DFT results

ferroelectric Pca2_1 Hf<sub>0.5</sub>Zr<sub>0.5</sub>O<sub>2</sub>(001) film sandwiched between Mo(110) electrodes under short-circuit conditions, 8 cation planes thick, ordered alloy, bcc Mo strained to fit the film, abrupt single-domain model, polarization counted from cubic fluorite, with 1/2 O added and 1/2 H added for each outermost cation at its top interface, polarized toward the top interface by PBEsol with a finer k-mesh on r2SCAN+rVV10 geometries (remark: the same calculation in HSE06 missed its lab check) => electron Schottky barrier height with polarization pointing away from the interface 1.38 eV, Φ<sub>n</sub> (P pointing toward the interface) 1.26 eV, p-type Schottky barrier with polarisation pointing away from the interface 2.66 eV, hole injection barrier at the electrode to which the polarization points 2.78 eV